{"compound": "the reaction RuO(CH2CHCHCH2)* → Ru(CH2CHCHCH2)* + O* on Ru(10-15)", "method": "r2SCAN+rVV10//rev-vdW-DF2", "remark": "the same calculation in rev-vdW-DF2 missed its lab check; a bond is so stretched that an adsorbate may be little more than its pieces", "ETS − EIS, with the adsorbed reactant as initial state [eV]": 0.31}
{"compound": "reaction Al(acac)(CH3)* → Al(acac)* + CH3* on Mo(111)", "system": "acac: acetylacetonate", "method": "rev-vdW-DF2", "remark": "this method missed its lab check", "ETS − EIS, with the adsorbed reactant as initial state [eV]": 0.63}